According to HSE06@PBE, the (11-20) surface of Cs2O (R-3m) (8.5 Å film) has a VBM depth below vacuum of 3.14 eV.